HSE06 on r2SCAN geometries predicts that an O atom (bonded to 1 In, 2 Ga and 1 Zn; 3.61 Å from the defect) at interstitial H (charge -1; as H on metal; nearest metals Zn at 1.7 Å, Ga at 1.7 Å, Ga at 3.1 Å, In at 3.4 Å and In at 3.4 Å) in glassy InGaZnO4 (remark: such values missed their lab check; a learned potential made the glass; usually not the lowest form at this charge; includes a lasting rearrangement of the glass; the sign means little, as η is near 1) has a ¹⁷O C_Q of -0.63 MHz.